formula	method	remark	result
SnWO4(010)/CaNb2O4(010)	r2SCAN+rVV10	-	work of separation per unit area 1.89 J/m²; minimum atom–atom distance between film and substrate 2.19 Å; interface dipole potential step ΔV 1.49 eV
MoP(10-10)/Ca4As2O(001)	r2SCAN+rVV10 with HSE06 band edges	this method failed a lab check: a barrier's change between two metals on one substrate	n-type SBH 1.29 eV; p-type SBH 0.566 eV